interstitial O in amorphous InGaZnO4 of low density (5.24 g/cm³), at a site where it rests at charge 0 as a peroxide ion, with O bonded to Ga at 1.87 Å, Zn at 2.11 Å, and O bonded to Ga at 1.91 Å, In at 2.54 Å / hybrid DFT (HSE06) (remark: a learned potential made the glass; not checked against measurements, and a related check on crystals missed; a single hole may be bound too weakly; one site in one model; a lower form of another sort isn't counted) / effective electron–electron correlation energy U: -0.96 eV